Computed values

| Crystal | System | Functional | Remark | Result |
|---|---|---|---|---|
| isolated system of one neutral zinc atom and one neutral palladium atom | lowest electronic state found, classical scattering, repulsive part of the potential, Pd projectile on a stationary Zn target, lab-frame energy | scalar-relativistic r2SCAN | not checked against measurements | cross-section for nuclear stopping at an energy of 263 eV 526 eV Å²; cross-section for nuclear stopping at an energy of 788 eV 996 eV Å²; cross-section for nuclear stopping at an energy of 2628 eV 1800 eV Å²; cross-section for nuclear stopping at an energy of 7883 eV 2950 eV Å² |
| isolated system of one neutral titanium atom and one neutral krypton atom | lowest electronic state found, classical scattering, repulsive part of the potential, Ti projectile on a stationary Kr target, lab-frame energy | scalar-relativistic r2SCAN | not checked against measurements | cross-section for nuclear stopping at an energy of 157 eV 307 eV Å²; cross-section for nuclear stopping at an energy of 471 eV 544 eV Å²; cross-section for nuclear stopping at an energy of 1571 eV 905 eV Å²; cross-section for nuclear stopping at an energy of 4714 eV 1320 eV Å² |
| isolated system of one neutral rubidium atom and one neutral silver atom | lowest electronic state found, classical scattering, repulsive part of the potential, Rb projectile on a stationary Ag target, lab-frame energy | scalar-relativistic r2SCAN | not checked against measurements | cross-section for nuclear stopping at an energy of 179 eV 424 eV Å²; cross-section for nuclear stopping at an energy of 538 eV 815 eV Å²; cross-section for nuclear stopping at an energy of 1792 eV 1540 eV Å²; cross-section for nuclear stopping at an energy of 5377 eV 2420 eV Å² |
| an isolated pair of neutral Ag and Cd atoms | lowest electronic state found, classical scattering by the repulsive part of the potential, Cd striking Ag at rest, by laboratory energy | scalar-relativistic r2SCAN | not checked against measurements | cross-section for nuclear stopping at an energy of 204 eV 548 eV Å²; cross-section for nuclear stopping at an energy of 613 eV 1050 eV Å²; cross-section for nuclear stopping at an energy of 2042 eV 1950 eV Å²; cross-section for nuclear stopping at an energy of 6126 eV 3220 eV Å² |
| an isolated pair of neutral Mg and Tl atoms | lowest electronic state found, classical scattering by the repulsive part of the potential, Tl striking Mg at rest, by laboratory energy | scalar-relativistic r2SCAN | not checked against measurements | cross-section for nuclear stopping at an energy of 941 eV 727 eV Å²; cross-section for nuclear stopping at an energy of 2823 eV 1330 eV Å²; cross-section for nuclear stopping at an energy of 9409 eV 2260 eV Å²; cross-section for nuclear stopping at an energy of 28227 eV 3380 eV Å² |
| an isolated pair of neutral Ne and Al atoms | lowest electronic state found, classical scattering by the repulsive part of the potential, Al striking Ne at rest, by laboratory energy | scalar-relativistic r2SCAN | not checked against measurements | cross-section for nuclear stopping at an energy of 234 eV 255 eV Å²; cross-section for nuclear stopping at an energy of 701 eV 422 eV Å²; cross-section for nuclear stopping at an energy of 2337 eV 563 eV Å²; cross-section for nuclear stopping at an energy of 7011 eV 674 eV Å² |
| isolated system of one neutral iridium atom and one neutral gold atom | lowest electronic state found, classical scattering, repulsive part of the potential, Ir projectile on a stationary Au target, lab-frame energy | scalar-relativistic r2SCAN | not checked against measurements | cross-section for nuclear stopping at an energy of 198 eV 555 eV Å²; cross-section for nuclear stopping at an energy of 593 eV 1120 eV Å²; cross-section for nuclear stopping at an energy of 1976 eV 2250 eV Å²; cross-section for nuclear stopping at an energy of 5928 eV 3970 eV Å² |
| an isolated pair of neutral Cu and Os atoms | lowest electronic state found, classical scattering by the repulsive part of the potential, Os striking Cu at rest, by laboratory energy | scalar-relativistic r2SCAN | not checked against measurements | cross-section for nuclear stopping at an energy of 399 eV 632 eV Å²; cross-section for nuclear stopping at an energy of 1198 eV 1240 eV Å²; cross-section for nuclear stopping at an energy of 3994 eV 2400 eV Å²; cross-section for nuclear stopping at an energy of 11981 eV 4080 eV Å² |